DFT results

WC gives monoclinic Nb₃AsP₂ (space group C2, #5) (remark: doubtful: it includes the strain energy of another functional's geometry) an enthalpy of formation of -0.97 eV/atom. LDA gives an As dopant on a P site in rhombohedral lithium hexafluorophosphate (LiPF₆) (space group R-3, #148) (1-in-4 replacement) (remark: doubtful: it includes the strain energy of another functional's geometry) a substitution energy E_sub of 3.31 eV. PBE gives the (001) surface of B1 niobium monocarbide (slab thickness = 9.0 Å) a N(E) within ~0.2 eV of EF of 0.393 states/eV per atom. PBE predicts that neutral antisite Au on the I sublattice in triclinic RbAuIBr₂ (space group P-1, #2) (30-atom supercell, elemental reference states) (remark: doubtful: it includes the strain energy of another functional's geometry) has a defect formation enthalpy ΔHf of 2.02 eV.